Computed values

LAK on r²SCAN geometries gives an O atom (bonded to 2 In and 1 Zn; 3.02 Å from the defect) at interstitial H (charge -1; as a hydroxyl; nearest metals Ga at 2.5 Å, In at 2.6 Å, Zn at 2.8 Å, Zn at 2.9 Å and In at 3.1 Å) in amorphous InGaZnO4 (remark: such values missed their lab check; a learned potential made the glass; it may ionize in a larger cell; metals trap two of the electrons, and in HSE06 such forms are almost never as stable as charge +1) a C_Q(¹⁷O) of 3.90 MHz.